TiTaVO₆ [P4₂nm, No. 102] by r²SCAN+U -> 2p orbital population per O atom (occupied states) 4.9, normalized first moment of the occupied O 2p projected density of states about the VBM -4.11 eV
Fe3(HPO4)4·4H2O [P21/c] by r²SCAN+U -> 2p orbital population per O atom (occupied states) 5.1, normalized first moment of the occupied O 2p projected density of states about the VBM -4.70 eV
LaIn₂Ge₂ [P3̄m1, No. 164] by r2SCAN meta-GGA -> 5d orbital population per La atom (occupied states) 2.0, band center ε_5d − E_F of occupied La states -2.84 eV, 4f orbital population per La atom (occupied states) 0.2, band center ε_4f − E_F of occupied La states -1.69 eV, 5s orbital population per In atom (occupied states) 1.1, band center ε_5s − E_F of occupied In states -5.98 eV
Ti2NbFe5B2 [P4/mbm] by r2SCAN meta-GGA -> 3d orbital population per Ti atom (occupied states) 2.8, band center ε_3d − E_F of occupied Ti states -1.94 eV, 4d orbital population per Nb atom (occupied states) 4.3, band center ε_4d − E_F of occupied Nb states -2.82 eV, 3d orbital population per Fe atom (occupied states) 6.9, band center ε_3d − E_F of occupied Fe states -1.78 eV
Ba₃Au₂Bi₂ [C2/m, No. 12] by r²SCAN+rVV10 -> 5p orbital population per Ba atom (occupied states) 6.0, band center ε_5p − E_F of occupied Ba states -14.03 eV, 5d orbital population per Au atom (occupied states) 9.8, band center ε_5d − E_F of occupied Au states -4.31 eV, 6s orbital population per Bi atom (occupied states) 1.9, band center ε_6s − E_F of occupied Bi states -10.60 eV
Ba₂Ag₁₅Ga₂ [R3̄m, No. 166] by r2SCAN meta-GGA -> 4p orbital population per Ga atom (occupied states) 2.5, band center ε_4p − E_F of occupied Ga states -2.98 eV
Mg₂Zn₂Sn [Cmmm, No. 65] by r2SCAN meta-GGA -> 3d orbital population per Zn atom (occupied states) 10, band center ε_3d − E_F of occupied Zn states -7.81 eV, 5s orbital population per Sn atom (occupied states) 1.8, band center ε_5s − E_F of occupied Sn states -7.49 eV, 5p orbital population per Sn atom (occupied states) 3.7, band center ε_5p − E_F of occupied Sn states -3.16 eV
Ca₃InN₃ [Cmcm, No. 63] by r2SCAN meta-GGA -> 5s orbital population per In atom (occupied states) 1.0, normalized first moment of the occupied In 5s projected density of states about the VBM -6.08 eV, 5p orbital population per In atom (occupied states) 1.3, normalized first moment of the occupied In 5p projected density of states about the VBM -2.41 eV, 2p orbital population per N atom (occupied states) 4.6, normalized first moment of the occupied N 2p projected density of states about the VBM -1.48 eV
NdPtGe₂ [Immm, No. 71] by r2SCAN meta-GGA -> 5d orbital population per Nd atom (occupied states) 2.2, band center ε_5d − E_F of occupied Nd states -2.90 eV, 5d orbital population per Pt atom (occupied states) 8.9, band center ε_5d − E_F of occupied Pt states -4.16 eV, 4s orbital population per Ge atom (occupied states) 1.4, band center ε_4s − E_F of occupied Ge states -9.00 eV
C₁₄H₁₀ClNO₂ [Cc, No. 9] by r²SCAN+rVV10 -> 2p orbital population per C atom (occupied states) 2.7, normalized first moment of the occupied C 2p projected density of states about the VBM -5.10 eV, 1s orbital population per H atom (occupied states) 0.7, normalized first moment of the occupied H 1s projected density of states about the VBM -5.96 eV, 2p orbital population per O atom (occupied states) 4.5, normalized first moment of the occupied O 2p projected density of states about the VBM -4.25 eV
Ba₃Si₂N₄ [Imma, No. 74] by r2SCAN meta-GGA -> 5p orbital population per Ba atom (occupied states) 5.9, band center ε_5p − E_F of occupied Ba states -14.06 eV, 3p orbital population per Si atom (occupied states) 1.1, band center ε_3p − E_F of occupied Si states -5.92 eV, 2p orbital population per N atom (occupied states) 4.6, band center ε_2p − E_F of occupied N states -4.16 eV
Sr₂IrPtAl₄ [Amm2, No. 38] by r2SCAN meta-GGA -> 5d orbital population per Ir atom (occupied states) 8.4, band center ε_5d − E_F of occupied Ir states -2.81 eV, 5d orbital population per Pt atom (occupied states) 9.1, band center ε_5d − E_F of occupied Pt states -3.98 eV, 3p orbital population per Al atom (occupied states) 2.4, band center ε_3p − E_F of occupied Al states -2.91 eV
C₁₂H₉BBr₆MoN₄O₂ [P1̄, No. 2] by r²SCAN+rVV10 -> 4d orbital population per Mo atom (occupied states) 4.9, normalized first moment of the occupied Mo 4d projected density of states about the VBM -2.03 eV, 2p orbital population per B atom (occupied states) 2.1, normalized first moment of the occupied B 2p projected density of states about the VBM -4.70 eV, 2p orbital population per C atom (occupied states) 2.5, normalized first moment of the occupied C 2p projected density of states about the VBM -5.34 eV
EuAl₂Cl₈ [P2/c, No. 13] by r²SCAN+rVV10 -> 3p orbital population per Cl atom (occupied states) 5.4, normalized first moment of the occupied Cl 3p projected density of states about the VBM -5.31 eV
Pt₃Si [P4/mbm, No. 127] by r2SCAN meta-GGA -> 5d orbital population per Pt atom (occupied states) 9.0, band center ε_5d − E_F of occupied Pt states -3.79 eV, 3p orbital population per Si atom (occupied states) 2.6, band center ε_3p − E_F of occupied Si states -5.77 eV
Co₆Ge₂C [P4/mmm, No. 123] by r2SCAN meta-GGA -> 3d orbital population per Co atom (occupied states) 7.8, band center ε_3d − E_F of occupied Co states -2.48 eV, 4s orbital population per Ge atom (occupied states) 1.5, band center ε_4s − E_F of occupied Ge states -10.07 eV, 4p orbital population per Ge atom (occupied states) 3.1, band center ε_4p − E_F of occupied Ge states -4.83 eV